Task: estimate the r²SCAN result for Pb4S3Te (R-3m).
Answer: heat of formation -0.63 eV per atom

Task: estimate the HSE06@PBE result for monoclinic ordered CdS₀.₂₅Se₀.₅Te₀.₂₅ (Pm, #6) (+2% biaxial strain in the (001) plane).
Answer: computed energy gap 1.02 eV

Task: estimate the optB88-vdW result for SnHfS2Te2 (Pm).
Answer: N(E) within ~0.2 eV of E_F 0.315 states/eV per atom

In experiments on TiAl3 (Pm-3m), a = 4.001 Å (metastable L1_2, AuCu3 type, made by mechanical alloying). In experiments on TiAl3 (I4/mmm), the density is 3.4 g/cm³.
Q: What does PBEsol give for L12 titanium trialuminide (Pm3̄m, #221)?
A: The unit cell dimension a is 3.949 Å, the volumetric mass density is 3.473 g/cm3 and the mean nearest-neighbour distance is 2.792 Å.

Task: estimate the PBEsol result for trigonal Cd₂HgZn₃S₆ (P3m1, #156).
Answer: computed minimum direct band gap 0.676 eV

Task: estimate the revPBE result for tetragonal YLuV₂O₈ (I4̄m2, #119) (+2% biaxial strain in the (001) plane).
Answer: computed energy gap 2.94 eV

Q: What does PBEsol give for PdNiGe2 (Pmn21)?
A: The unit cell dimension a is 3.510 Å, the lattice parameter b is 5.539 Å, the cell length c is 5.987 Å, the volumetric mass density is 8.854 g/cm3, the mean nearest-neighbour distance is 2.406 Å and the distance from nickel to the closest atom in its first coordination shell is 2.414 Å.

Task: estimate the LDA result for hexagonal ScV₂N₂I (P6̄m2, #187) (remark: doubtful: it includes the strain energy of another functional's geometry).
Answer: heat of formation -1.07 eV per atom

Task: estimate the LAK result for rhombohedral Hf₂Zr₂WC₅ (R3̄m, #166).
Answer: N(E) within ~0.2 eV of E_F 0.187 states/eV per atom

Q: What does PET-MAD-S 1.6 (machine-learned potential) give for orthorhombic ordered Zn₀.₄Hg₀.₆Se₀.₂Te₀.₈ (Imm2, #44)?
A: The bulk modulus B is 43 GPa.

Task: estimate the PBE+D3(BJ) result for monoclinic ordered Al₀.₂₅Ga₀.₇₅Te₀.₃₇₅Se₀.₃₇₅S₀.₂₅ (Pm, #6) (at 4.5 GPa).
Answer: atomic volume 23.2 Å³/atom

Task: estimate the r²SCAN result for a 2D sheet of ZrTe₂I₂ (on the lattice of ThTe2I2).
Answer: electron affinity 4.41 eV

Task: estimate the optB86b-vdW result for tetragonal Mn₃Co₃GaSi (P4mm, #99).
Answer: N(E) within ~0.2 eV of E_F 0.853 states/eV per atom, degree of spin polarisation around E_F 0.59 % and largest single-site spin moment (m_max) 2.050 μB

Task: estimate the HSE06 result for tetragonal strontium peroxide (I4/mmm, #139).
Answer: computed energy gap 4.76 eV

Task: estimate the PBE result for orthorhombic ordered Ta₀.₇₅Nb₀.₂₅C (Cmmm, #65) (+3% uniaxial strain along [001]) (remark: doubtful).
Answer: energy difference ΔE with respect to the unstrained lattice 14.92 meV/atom

Q: What does PBE give for orthorhombic Mn₃InSn (Pnma, #62)?
A: The largest single-site spin moment (m_max) is 3.000 μB.

Q: What does PBE give for monoclinic ordered Ni₂Ge₀.₂₅Si₀.₇₅ (Pm, #6) (-2.4% uniaxial strain along [001])?
A: The unit cell dimension a is 5.174 Å, the lattice parameter b is 3.759 Å, the cell length c is 6.950 Å, the volumetric mass density is 7.695 g/cm3, the mean nearest-neighbour distance is 2.308 Å and the distance from nickel to the closest atom in its first coordination shell is 2.248 Å.

Q: What does PET-OMat-S (machine-learned potential) give for monoclinic Sc₅Al₂N₇ (C2/m, #12) (-1.5% biaxial strain in the (001) plane)?
A: The energy difference ΔE with respect to the unstrained lattice is 7.028 meV/atom and the average of the two in-plane principal stresses (tension taken as positive) is -7.175 GPa.

Task: estimate the PBE result for cubic La₃Ga (Pm3̄m, #221).
Answer: atomic volume 30.2 Å³/atom

Q: What does EAM (force field) give for rhombohedral Ti₃WCo₈ (R3m, #160)?
A: The elastic stiffness constant C44 is 65.35 GPa, the Voigt-Reuss-Hill Poisson ratio ν_VRH is 0.320, the isotropic aggregate V_P is 5.642 km/s, the transverse wave speed c_T in a polycrystalline solid is 2.902 km/s and the elastic Debye temperature θ_D is 411.3 K.

Task: estimate the AM05 result for cubic InB₃P₄ (P4̄3m, #215) (remark: doubtful).
Answer: arithmetic mean of the Voigt and Reuss shear moduli 76.91 GPa, Young's modulus E in the Hill approximation 190.8 GPa, elastic stiffness constant C11 209.0 GPa, elastic stiffness constant C12 79.10 GPa, elastic stiffness constant C44 86.11 GPa and Voigt-Reuss-Hill Poisson ratio ν_VRH 0.240

Task: estimate the SevenNet-0 (machine-learned potential) result for tetragonal MoCrNi₂ (P4/mmm, #123).
Answer: arithmetic mean of the Voigt and Reuss shear moduli 76.38 GPa, Young's modulus E in the Hill approximation 209.3 GPa, elastic stiffness constant C11 420.3 GPa, elastic stiffness constant C12 178.4 GPa, elastic stiffness constant C13 220.0 GPa and elastic stiffness constant C33 346.6 GPa

Task: estimate the PBEsol result for hexagonal ordered Ga₀.₅Al₀.₅N (P6̄m2, #187).
Answer: atomic volume 10.5 Å³/atom

Q: What does MACE-MPA-0 (machine-learned potential) give for rhombohedral Bi₂CoAlO₆ (R3, #146)?
A: The lowest optical phonon frequency at Γ (imaginary shown as negative) is 86.44 cm⁻¹.

Task: estimate the PBEsol result for cubic Pb₂TiSiO₆ (Fm3̄m, #225).
Answer: heat of formation -2.24 eV per atom

Q: What does LDA give for trigonal ZrTaAl₂ (P3m1, #156) (on the lattice of TiTaAl2)?
A: The N(E) within ~0.4 eV of E_F is 0.769 states/eV per atom.

Measurements on unstrained SiO2 (phase not stated) find a band gap of 9.0 eV (300 K).
Q: What does HSE06@PBE give for monoclinic silica (Cc, #9) (-4.5% uniaxial strain along [100])?
A: The computed energy gap is 7.39 eV.

Task: estimate the PW91 result for cubic rhodium (Fm3̄m, #225).
Answer: N(E) within ~0.4 eV of E_F 1.472 states/eV per atom

Q: What does r²SCAN give for trigonal Sn₂Pb₃Si₃ (P3m1, #156)?
A: The N(E) within ~0.2 eV of E_F is 0.124 states/eV per atom.

Task: estimate the PBE result for a sheet of InS.
Answer: conduction-band effective mass 0.41 mₑ

Q: What does PBE+D3(BJ) give for hexagonal ReSSe (P6₃mc, #186) (at 3 GPa)?
A: The N(E) within ~0.2 eV of E_F is 0.693 states/eV per atom.

Q: What does r²SCAN give for rhombohedral Bi₂FeAlO₆ (R3̄, #148) (+2% biaxial strain in the (0001) plane, other dimensions held)?
A: The largest single-site spin moment (m_max) is 4.114 μB.